Simulation summary

Ir-In compound Ir2In5 in C2/c, (001) facet, 7.6 Å slab by DFT-PBEsol => DOS within ~0.2 eV of E_F 0.437 states/eV per atom
Y4PdAg2Ga in R-3m, (10-10) surface, 4.3 Å film by DFT-r2SCAN => DOS within ~0.2 eV of E_F 1.002 states/eV per atom
Ag-Zn compound Ag4Zn3 in I4/mmm, (100) facet, 6.1 Å slab by DFT-PBEsol (remark: doubtful: the cells may differ in a second way, such as a distortion that only some of them made, so their differences needn't come from the stated change) => DOS within ~0.2 eV of E_F 0.355 states/eV per atom
Pt-Cu-Al compound Pt3CuAl2 in P4/mmm, (110) facet, 8.0 Å slab by TASK => DOS within ~0.2 eV of E_F 0.349 states/eV per atom
HfFeNiSi2 (hafnium iron nickel silicide) in I-4m2, (100) facet, 7.4 Å slab by DFT-PBEsol => DOS within ~0.2 eV of E_F 0.841 states/eV per atom, spin polarisation near the Fermi level 11.38 %, largest local magnetic moment (spin contribution) 0.942 Bohr magnetons
HfNbCSn, (10-10) film, about 8 Å thick, with Pb for the outermost Sn by DFT (LDA) => DOS within ~0.2 eV of E_F 0.741 states/eV per atom
Hf-Co-Pd compound Hf6CoPd2 in Amm2, (010) facet, 20.6 Å slab by DFT-HSE06 => DOS within ~0.2 eV of E_F 0.745 states/eV per atom
TaRuRhGe (tantalum ruthenium rhodium germanide), (100)-oriented slab, roughly 8 Å in thickness, outermost Rh sites occupied by Pt by rev-vdW-DF2 => DOS within ~0.2 eV of E_F 0.591 states/eV per atom
Mg-Y-Au compound Mg3Y2Au4 in P-3m1 by MS0 => DOS within ~0.2 eV of E_F 0.527 states/eV per atom
CrIr in Pmma by vdW-DF-cx => DOS within ~0.2 eV of E_F 0.838 states/eV per atom
Ag-Cu compound Ag3Cu in R-3m, (11-20) facet, 12.7 Å slab by DFT-r2SCAN => DOS within ~0.2 eV of E_F 0.297 states/eV per atom
La-Cu compound La3Cu in Pnma, (100) facet, 3.5 Å slab by HISS => DOS within ~0.2 eV of E_F 1.443 states/eV per atom
Pt-Pd compound Pt8Pd, (110)-oriented slab, parent-cubic {100} orientation, thickness of about 12 Å, with replacement of the outermost platinum by nickel by HSE12s => DOS within ~0.2 eV of E_F 0.479 states/eV per atom, spin polarisation near the Fermi level -45.96 %, largest local magnetic moment (spin contribution) 1.672 Bohr magnetons
Ti-Pt compound Ti2Pt in I4/mmm by OFR2 => DOS within ~0.2 eV of E_F 0.571 states/eV per atom, average v_F 4.933 10⁵ m/s
orthorhombic FeYO3, (100) facet, 11.1 Å slab by DFT-r2SCAN => DOS within ~0.2 eV of E_F 0.252 states/eV per atom, spin polarisation near the Fermi level -28.22 %, largest local magnetic moment (spin contribution) 3.633 Bohr magnetons
Ti2C (titanium carbide), (100)-oriented slab, roughly 10 Å in thickness, outermost Ti sites occupied by Cr by HISS => DOS within ~0.2 eV of E_F 0.247 states/eV per atom, spin polarisation near the Fermi level 20.53 %, largest local magnetic moment (spin contribution) 2.956 Bohr magnetons
K3WS4 (potassium tungsten sulfide) in I-43m, (001) facet, 11.4 Å slab by WC (remark: doubtful) => DOS within ~0.2 eV of E_F 0.728 states/eV per atom
Mg-La-Au-Sn compound Mg2La3Au3Sn in Amm2 by DFT-PBEsol => DOS within ~0.2 eV of E_F 0.613 states/eV per atom, Hill shear modulus 28.90 GPa, E_VRH 76.35 GPa, VRH Poisson's ratio 0.321, polycrystalline longitudinal sound velocity 3.514 km s⁻¹, S-wave velocity of the polycrystalline material 1.804 km s⁻¹
Ti-Fe-Pd compound Ti3Fe2Pd in P4/mmm, (110) facet, 4.1 Å slab by DFT-HSE06 => DOS within ~0.2 eV of E_F 0.500 states/eV per atom
Nb-Ir-Ga compound NbIr5Ga4 in P4/mmm by DFT-r2SCAN => DOS within ~0.2 eV of E_F 0.258 states/eV per atom
YSc2Sb3 (yttrium scandium antimonide), (100)-oriented slab, t_film ≈ 8 Å, surface ∥ parent {110}_cubic by DFT-r2SCAN => DOS within ~0.2 eV of E_F 0.204 states/eV per atom
alpha-IrV, (100) facet, 5.8 Å slab by r²SCAN+SOC => DOS within ~0.2 eV of E_F 0.988 states/eV per atom
V-Cr compound VCr in Cmmm, (010) facet, 8.3 Å slab by DFT-r2SCAN => DOS within ~0.2 eV of E_F 0.900 states/eV per atom
YbRu2Si2 (ytterbium ruthenium silicide) in I4/mmm by r²SCAN+rVV10 => DOS within ~0.2 eV of E_F 0.327 states/eV per atom